## Ag3InP2O8 (C2/m), +3% biaxial strain in the (001) plane
HSE06 results
a-axis length: 9.021 angstrom
b: 5.716 angstrom
c lattice constant: 7.081 angstrom
density: 5.737 g/cm3
avg. NN distance r_NN: 1.740 angstrom
shortest O–neighbor distance in the first coordination shell: 1.528 angstrom

## CdSc6SiZn4 (Cmmm)
r2SCAN results
a-axis length: 4.713 angstrom
b: 14.24 angstrom
c lattice constant: 6.729 angstrom
density: 4.939 g/cm3
avg. NN distance r_NN: 2.828 angstrom